[rev-vdW-DF2] SiH2/CoSi2(110) with mixed Co/Si termination: shortest bond from adsorbate Si to surface Co = 2.26 Å, shortest bond from adsorbate Si to surface Si = 2.44 Å, shortest bond from adsorbate H to surface Co = 1.60 Å, longest Si-H bond length within the adsorbate = 1.76 Å